Calculated properties

We ran RPA@r2SCAN on CaRh3Si2 in P6/mmm, no. 191 and found that its E_form is -0.83 eV/atom.
We ran SevenNet-0 (machine-learned potential) on CoNi8 in I4/mmm, no. 139 and found that its Voigt–Reuss–Hill shear modulus is 80.84 GPa, its isotropic Young's modulus in the Voigt–Reuss–Hill (VRH) scheme is 216.4 GPa, its elastic tensor component C11 is 353.6 GPa, its elastic tensor component C12 is 123.9 GPa, its elastic tensor component C13 is 191.5 GPa and its elastic tensor component C33 is 288.9 GPa.
When CH5NSe2 in Pc, no. 7 (4 GPa) is calculated with DFT (r2SCAN), the theoretical smallest direct gap is 0.991 eV.
When Cd5ZnS2Te4 in Cm, no. 8 (biaxial ε_∥ = +1.5%, (001) plane) is calculated with DFT (r2SCAN), the volume is 31.1 Å³ per atom.